According to rev-vdW-DF2, Rh_2 supported on CH₃-passivated Si(111), every top-layer Si atom capped by a single CH₃ (not reacted with the substrate) (remark: the same calculation in r2SCAN+rVV10 missed its lab check; may include a change of the surface itself; a lower flat form between the capping groups may have been missed; rests on an intact structure that is metastable against reacting with the surface) has an energy of the heaped or upright form less the flat-lying form of -1.23 eV.
According to HSE06+D3(BJ)//r2SCAN+rVV10, a 6-atom Mo nanocluster on a bare rutile TiO₂(110) support (not reacted with the substrate) (remark: the same calculation in r2SCAN+rVV10 missed its lab check; the program warned about an electronic state; depends on the slab's thickness) has an energy of the heaped or upright form less the flat-lying form of -1.03 eV.
According to RPBE, a 6-atom Ni cluster on bare β-Mo2N(001) (unreacted with the surface) (remark: the same calculation in r2SCAN+rVV10 missed its lab check) has an energy of the heaped or upright form less the flat-lying form of 0.74 eV.
According to PBEsol, Ru_4 cluster adsorbed on Mo(110) (not reacted with the substrate) (remark: the same calculation in r2SCAN+rVV10 missed its lab check) has an energy of the heaped or upright form less the flat-lying form of 2.62 eV.
At the r2SCAN+rVV10 level, supported Ir_6 cluster on bare β-phase Si₃N₄(0001) (not reacted with the substrate) (remark: this method missed its lab check; the surface is metastable, as it has a lower form) shows an energy of the heaped or upright form less the flat-lying form of 0.21 eV.
At the r2SCAN+rVV10 level, a 4-atom Al cluster on Rh(111) (unreacted with the surface) (remark: this method missed its lab check; a larger cell may hold a lower, longer shape; the program warned about an electronic state; the slab's magnetism may be an artefact) shows an energy of the heaped or upright form less the flat-lying form of 1.84 eV.
At the PBEsol level, Sb_2 cluster on monolayer WS₂ (not reacted with the substrate) (remark: the same calculation in r2SCAN+rVV10 missed its lab check) shows an energy of the heaped or upright form less the flat-lying form of 0.02 eV.
According to rev-vdW-DF2, 2-atom Cu cluster on H-covered Ge(100)-(2×1), each dimer atom bearing one H (not reacted with the substrate) (remark: the same calculation in r2SCAN+rVV10 missed its lab check; rests on an intact structure that is metastable against reacting with the surface) has an energy of the heaped or upright form less the flat-lying form of 0.52 eV.
At the r2SCAN+rVV10 level, a supported Ta_5 cluster on bare m-HfO₂(1̄11) (not reacted with the substrate) (remark: this method missed its lab check) shows an energy of the heaped or upright form less the flat-lying form of -1.08 eV.
At the r2SCAN+rVV10 level, homoepitaxial Ir cluster of 2 atoms on Ir(111) (not reacted with the substrate) (remark: this method missed its lab check) shows an energy of the heaped or upright form less the flat-lying form of 2.28 eV.
At the PBEsol level, Rh_2 cluster on monolayer MoTe₂ (not reacted with the substrate) (remark: the same calculation in r2SCAN+rVV10 missed its lab check; an atom lies within the surface; a much lower form may have been missed) shows an energy of the heaped or upright form less the flat-lying form of -1.03 eV.
At the HSE06+D3(BJ)//r2SCAN+rVV10 level, a 6-atom Cu cluster on α-cristobalite SiO2(101) with 4.9 F per nm² (unreacted with the surface) (remark: the same calculation in r2SCAN+rVV10 missed its lab check) shows an energy of the heaped or upright form less the flat-lying form of 0.19 eV.
According to RPBE, Cu_4 cluster adsorbed on Al(111) (not reacted with the substrate) (remark: the same calculation in r2SCAN+rVV10 missed its lab check) has an energy of the heaped or upright form less the flat-lying form of 0.65 eV.
According to RPBE, the clean TiN(100) surface with an adsorbed Cu_6 cluster (not reacted with the substrate) (remark: the same calculation in r2SCAN+rVV10 missed its lab check; the flat form isn't level) has an energy of the heaped or upright form less the flat-lying form of -0.51 eV.
According to r2SCAN+rVV10, the clean TaC(100) surface with an adsorbed Au_5 cluster (not reacted with the substrate) (remark: this method missed its lab check; a larger cell may hold a lower, longer shape) has an energy of the heaped or upright form less the flat-lying form of 0.06 eV.
At the RPBE level, Fe_5 cluster adsorbed on Ru(0001) (not reacted with the substrate) (remark: the same calculation in r2SCAN+rVV10 missed its lab check; its magnetic state differs between methods) shows an energy of the heaped or upright form less the flat-lying form of 1.02 eV.
According to r2SCAN+rVV10, Bi_4 cluster on monolayer MoS₂ (not reacted with the substrate) (remark: this method missed its lab check; the flat form isn't level) has an energy of the heaped or upright form less the flat-lying form of -1.47 eV.
According to PBEsol, a 1T-PtSe₂-monolayer-supported Ir5 cluster (not reacted with the substrate) (remark: the same calculation in r2SCAN+rVV10 missed its lab check; rests on an intact structure that is metastable against reacting with the surface) has an energy of the heaped or upright form less the flat-lying form of -1.50 eV.
At the r2SCAN+rVV10 level, Rh_3 cluster adsorbed on Pt(111) (not reacted with the substrate) (remark: this method missed its lab check; includes a change of the slab's own moment; the program warned about an electronic state; the heaped form may be barely stable, or a saddle; its magnetic state differs between methods) shows an energy of the heaped or upright form less the flat-lying form of 2.16 eV.
At the RPA@PBEsol//r2SCAN+rVV10 level, a 6-atom Au cluster on monolayer h-BN (unreacted with the surface) (remark: not checked against measurements; its convergence wasn't tested) shows an energy of the heaped or upright form less the flat-lying form of 0.15 eV.
According to RPBE, Mg_4 cluster adsorbed on W(110) (not reacted with the substrate) (remark: the same calculation in r2SCAN+rVV10 missed its lab check) has an energy of the heaped or upright form less the flat-lying form of 1.31 eV.
At the RPBE level, the clean RuAl(110) surface with an adsorbed Cu_4 cluster (not reacted with the substrate) (remark: the same calculation in r2SCAN+rVV10 missed its lab check) shows an energy of the heaped or upright form less the flat-lying form of 0.81 eV.
At the r2SCAN+rVV10 level, the clean W-terminated WC(0001) surface with an adsorbed Rh_6 cluster (not reacted with the substrate) (remark: this method missed its lab check; a larger cell may hold a lower, longer shape) shows an energy of the heaped or upright form less the flat-lying form of 2.69 eV.
According to HSE06+D3(BJ)//r2SCAN+rVV10, the clean MgO(100) surface with an adsorbed Mo_6 cluster (not reacted with the substrate) (remark: the same calculation in r2SCAN+rVV10 missed its lab check; the program warned about an electronic state; the flat form isn't level) has an energy of the heaped or upright form less the flat-lying form of -0.69 eV.